compound; space group; theory; min. optical phonon freq. at Γ (imag. as negative) [cm^-1]
In₂Pd; Fm-3m, No. 225; MACE-MPA-0 (machine-learned potential); 121.5
LuFCl₂; C2/c, No. 15; SevenNet-0 (machine-learned potential); 61.24